According to DFT (r2SCAN), the (211) surface of FeCoB [Ima2] has a surface energy σ of 2.71 J/m².

According to derived from DFT (r2SCAN), Tl2HgSnTe4 [I-42m] has an E_g (r2SCAN starting point of G0W0) of 0.24 eV.

According to hybrid DFT (HSE06), MgCr₃VS₈ [#160] has a formation energy per atom of -1.04 eV atom⁻¹.

According to DFT (r2SCAN), Fe₃Ni [#123] has a density of 8.11 g/cc, a signed distance to the hull of all other phases (positive above) of 25 meV atom⁻¹, a crystal binding energy relative to isolated atoms of 4.70 eV atom⁻¹ and a density of states at the Fermi energy of 0.56 per eV per atom.

According to the RPA on formation and cohesion (on r2SCAN's orbitals), C15 LaRh2 [Fd-3m] has a compound formation energy from RPA total energies of -0.614 eV atom⁻¹.

According to DFT (r2SCAN), GaOF [#62] has an elastic shear modulus of 39 GPa and a Young's modulus of 106 GPa.

At the r2SCAN+rVV10 level, CuInSnSe₄ [#82] shows a total magnetic moment per atom of 0.00 μB/atom.

According to DFT (r2SCAN), FeCoB2 [P21/m] has a density of 7.25 g/cc, a signed distance to the hull of all other phases (positive above) of 39 meV atom⁻¹, a crystal binding energy relative to isolated atoms of 5.66 eV atom⁻¹ and a density of states at the Fermi energy of 0.46 per eV per atom.

At the the RPA on the spins' coupling (on r2SCAN+U's orbitals) level, orthorhombic CaMoO₃ shows an energy of antiparallel relative to parallel spins in the random phase approximation of -136 meV per magnetic atom and a single-anion-mediated magnetic coupling from the RPA of -22.7 meV.

According to DFT (r2SCAN), Fe15GaGe4 [P4/mmm] has a total magnetic moment per atom of 1.91 μB/atom.

According to r2SCAN+rVV10, SrAu₂Se₂ [#141] has an incompressibility of 40 GPa.

According to r2SCAN+rVV10, LiMnO₄·3H₂O [#186] has a formation energy per atom of -1.27 eV atom⁻¹.

According to DFT (PBEsol), FeAl3Si2 [Pbcn] has a formation energy per atom of -0.30 eV atom⁻¹.

According to DFT (r2SCAN), permingeatite (Cu₃SbSe₄) has a density of 5.75 g/cc, a signed distance to the hull of all other phases (positive above) of -7 meV atom⁻¹ and a density of states at the Fermi energy of 0.25 per eV per atom. In experiments on it, the density is 6 g/cm³ (298 K, pycnometric).

At the DFT (r2SCAN) level, GaAlN₂ [#26] shows an elastic shear modulus of 122 GPa and a Young's modulus of 306 GPa.

At the r2SCAN+U level, Al₄V₂O₉ [#165] shows a density of 4.33 g/cc and a signed distance to the hull of all other phases (positive above) of 22 meV atom⁻¹.

At the DFT (r2SCAN) level, a (100) slab of TiHg [#123] shows a surface energy σ of 1.49 J/m².

At the r2SCAN+rVV10 level, KZn(CO₃)F [#188] shows a total magnetic moment per atom of 0.00 μB/atom.

According to DFT (r2SCAN), PdIrO₄ [#10] has an average volume per atom of 10.7 Å³ per atom.

At the r2SCAN+rVV10 level, C40 VSi₂ [#181] (remark: the magnetic order is undecided) shows a largest site-resolved magnetic moment of 0.17 Bohr magnetons, a μ_0M_s of 0.06 T, an absolute value of the spin polarization at E_F of 16 % and an energy by which FM order is favored over the best competing order of 1 meV per magnetic atom.

At the DFT (r2SCAN) level, Zr2CoCuSn2 [I-42d] shows an average volume per atom of 19.4 Å³ per atom.

According to DFT (r2SCAN), Ti₄MoC₅ [#194] has a calculated energy gap of 0.00 eV.

At the DFT (r2SCAN) level, Ca3LaAu4 [Im-3m] shows an average volume per atom of 24.2 Å³ per atom.

According to DFT (r2SCAN), MgSb2O6 [P42/mnm] has an incompressibility of 187 GPa.

At the DFT (r2SCAN) level, ZrTiCu [#107] shows an incompressibility of 122 GPa.

According to DFT (r2SCAN), YbPdIn [#189] has a density of 9.98 g/cc, a signed distance to the hull of all other phases (positive above) of -42 meV atom⁻¹, a crystal binding energy relative to isolated atoms of 3.68 eV atom⁻¹ and a density of states at the Fermi energy of 0.97 per eV per atom.

At the DFT (r2SCAN) level, a (112) slab of Au₂RhIn [#123] shows an electron work function of 4.87 eV.

According to HSE06 with spin-orbit coupling, Ag₂CuSbS₄ [#82] has a calculated energy gap of 0.87 eV.

At the DFT (r2SCAN) level, a (221) slab of Mn₅Co₃ [#65] shows a surface energy σ of 2.29 J/m².

According to DFT (r2SCAN), a (110) slab of CuAl2-type FeGe₂ has a surface energy σ of 1.11 J/m².

According to r2SCAN+U, Sr2FeAlO6 [Fm-3m] has a calculated energy gap of 0.00 eV.

According to DFT (r2SCAN), the (42-3) surface of FeTi4S8 [C2/m] has an electron work function of 5.08 eV.